## substrate-free ZrO₂ film 8 cation layers thick, cut parallel to the (110) plane of the monoclinic P21/c crystal, with 1 NH3 taken up on each face per 39 Å² cell
one-shot HSE06 on r2SCAN+rVV10 orbitals and geometries results
remark: not checked against measurements; sensitive to the arrangement of H
ionization potential change ΔI compared with the bare slab (bulk valence band top to vacuum level, both faces averaged): -1.21 eV

## unsupported (111) nanosheet comprising 5 cationic layers of orthorhombic Pca21-HfO₂, polar axis c, with 4 H2O taken up on each face per 45 Å² cell
one-shot HSE06 on r2SCAN+rVV10 orbitals and geometries results
remark: not checked against measurements; some molecules are loosely bound and turn easily; sensitive to the arrangement of H
ionization potential change ΔI compared with the bare slab (bulk valence band top to vacuum level, both faces averaged): -1.53 eV

## unsupported (100) nanosheet comprising 6 cationic layers of orthorhombic Pca21-Hf₀.₅Zr₀.₅O₂, polar axis c, Hf and Zr in alternate planes, with 1 × (O replaced by NH) on each face per 26 Å² cell
one-shot HSE06 on r2SCAN+rVV10 orbitals and geometries results
remark: not checked against measurements; sensitive to the arrangement of H
ionization potential change ΔI compared with the bare slab (bulk valence band top to vacuum level, both faces averaged): -1.06 eV

## suspended 6-cation-layer-thick TiO₂ membrane cut parallel to the (001) plane of anatase (I41/amd), 2×2 cell, with 1 H2O taken up on each face per 57 Å² cell
one-shot HSE06 on r2SCAN+rVV10 orbitals and geometries results
remark: not checked against measurements; sensitive to the arrangement of H
ionization potential change ΔI compared with the bare slab (bulk valence band top to vacuum level, both faces averaged): -0.13 eV

## a free-standing (210) film of 16 cation layers cut from rock salt (Fm-3m) MgO, 2×1 cell, with 4 H2O taken up on each face per 39 Å² cell
one-shot HSE06 on r2SCAN+rVV10 orbitals and geometries results
remark: not checked against measurements; sensitive to the arrangement of H
ionization potential change ΔI compared with the bare slab (bulk valence band top to vacuum level, both faces averaged): -1.48 eV

## freestanding (11-20)-oriented film of wurtzite ZnO (P63mc, 10 cation layers thick), with 1 × (O replaced by NH) on each face per 29 Å² cell
one-shot HSE06 on r2SCAN+rVV10 orbitals and geometries results
remark: not checked against measurements; sensitive to the arrangement of H
ionization potential change ΔI compared with the bare slab (bulk valence band top to vacuum level, both faces averaged): -0.84 eV

## free-standing rutile (P42/mnm) SnO₂(100) slab with 6 cation layers, 2×1 cell, with 2 HF taken up on each face per 30 Å² cell
one-shot HSE06 on r2SCAN+rVV10 orbitals and geometries results
remark: not checked against measurements; sensitive to the arrangement of H
ionization potential change ΔI compared with the bare slab (bulk valence band top to vacuum level, both faces averaged): 0.08 eV